DFT results

formula, space group, functional, net magnetization [Bohr magnetons per atom]
Ti2H, Pn-3m, DFT (r2SCAN), 0.00
radium beryllium chloride (RaBe2Cl6), C2, r2SCAN+rVV10, 0.00
lithium lead antimonide (LiPbSb), F-43m, DFT (r2SCAN), 0.00
Mg-Cd compound Mg2Cd, Cmcm, DFT (r2SCAN), 0.00
potassium barium vanadium oxide (KBa2VO5), I4/mcm, r2SCAN+rVV10, 0.00
barium zirconium telluride (Ba2ZrTe4), Pbam, r2SCAN+rVV10, 0.00
K2GaNbS4, I-42m, r2SCAN+rVV10, 0.00
caesium dichlorobromide, Pnma, r2SCAN+rVV10, 0.00
lanthanum ruthenium germanide (La2RuGe), Amm2, DFT (PBE), 0.00
Pb2GeS4, P21, r2SCAN+rVV10, 0.00
lithium calcium niobium nitride (LiCa3NbN4), C2/c, DFT (r2SCAN), 0.00
potassium hafnium sulfide (KHf2S4), P2/m, r2SCAN+rVV10, 0.00
Bi2OS2, P4/nmm, r2SCAN+rVV10, 0.00
P3N3Cl6, R32, r2SCAN+D4, 0.00
Ti2TaSi, I-4, DFT (r2SCAN), 0.00
potassium yttrium zinc telluride (KY3Zn4Te2), R3m, DFT (r2SCAN), 0.00
antimonyl iodide, P4/nmm, vdW-DF3-opt2, 0.00
NiSrAsH2, P63/mmc, DFT (r2SCAN), 0.00
ordered K0.5Na0.5N3, P4/mcc, DFT (r2SCAN), 0.00
LiSnSb, F-43m, DFT (PBEsol), 0.00
yttrium zirconium germanide (YZrGe), I4/mmm, DFT (r2SCAN), 0.25
Ba-Ag-Bi compound BaAgBi, P63/mmc, r2SCAN+rVV10, 0.00
Na-Au-In compound Na2Au6In5, Pm-3, DFT (r2SCAN), 0.00
BaN3F, P63/mmc, DFT (PBEsol), 0.00
LaAgMo2O8, I-4, DFT (r2SCAN), 0.00
TiLaO3F, Cmc21, DFT (r2SCAN), 0.00
Li-Cd-Ga compound LiCdGa, Pnma, DFT (PBEsol), 0.00
calcium hydride iodide, P4/nmm, optB86b-vdW, 0.00
ZrRhSi, P-62m, DFT (r2SCAN), 0.00
hafnium fluoride (Hf3F11), P1, DFT (r2SCAN), 0.00
La-Ni-Zn compound LaNiZn, P-62m, DFT (r2SCAN), 0.00
nickel platinum sulfide (NiPtS2), Pmna, DFT (r2SCAN), 0.00